Computed values

Cs2AgYBr6 [P4/mmm] | PET-OMat-S (machine-learned potential) | lowest optical phonon at the zone centre (negative if imaginary): 12.89 cm⁻¹
CoNiCu2 [P3m1] | PET-OMat-S (machine-learned potential) | lowest optical phonon at the zone centre (negative if imaginary): 44.45 cm⁻¹
CaMnIrP2 [I-4m2] | SevenNet-0 (machine-learned potential) | lowest optical phonon at the zone centre (negative if imaginary): 109.8 cm⁻¹
HfCoSi2 [Pmmm] | PBEsol | lowest optical phonon at the zone centre (negative if imaginary): -49.15 cm⁻¹
MnCuPd2 [Pmmm] | PET-OMat-S (machine-learned potential) (remark: not the ground state) | lowest optical phonon at the zone centre (negative if imaginary): 113.5 cm⁻¹
InGaSSe [P-3m1], +2.4% biaxial strain in the (0001) plane | PBE+D3(BJ) | lowest optical phonon at the zone centre (negative if imaginary): 22.09 cm⁻¹
Sr2HfSnO6 [C2/m] | MACE-MPA-0 (machine-learned potential) | lowest optical phonon at the zone centre (negative if imaginary): 74.14 cm⁻¹
HfZrS2Se2 [P-3m1], -2% biaxial strain in the (0001) plane | PET-OMAD-S+D3(BJ) (machine-learned potential) | lowest optical phonon at the zone centre (negative if imaginary): 36.35 cm⁻¹